Computed values

HSE06 gives an O vacancy near the interface of SiO2 on the polar faces of 4H-SiC (3.4 Å into the amorphous SiO2 from interface 1, the Si face, (0001), of 4H-SiC against SiO2, at a site bonded to 2 Si) (remark: one site in one model; shallow levels aren't counted) a q(E_F = E_VBM), 4H-SiC of 2 e and a defect charge state with the Fermi level at the conduction band edge of 4H-SiC of 0.00 e.